Calculated properties

r2SCAN+rVV10 gives monoclinic (P21/c) Hf0.5Zr0.5O2 with Si on 6.25% of the cation sites (clamped to the polar phase's (111) plane at +1% biaxial strain, in its own lowest orientation, one quasi-random Hf15Zr15Si2O64 cell) (remark: the monoclinic phase is strongly distorted) an average AIM (Bader) charge of Si of 3.30 e, an average AIM (Bader) charge of Hf of 2.73 e, an average AIM (Bader) charge of Zr of 2.69 e and an average AIM (Bader) charge of O of -1.37 e. r2SCAN+rVV10 gives t-phase HfO2 (space group P42/nmc) with 6.25 cation% Si (clamped to the polar phase's (111) plane at +2% biaxial strain, in its own lowest orientation, one quasi-random Hf30Si2O64 cell) (remark: the tetragonal cell is distorted, and is tetragonal only on average) an average AIM (Bader) charge of Si of 3.31 e, an average AIM (Bader) charge of Hf of 2.74 e and an average AIM (Bader) charge of O of -1.39 e.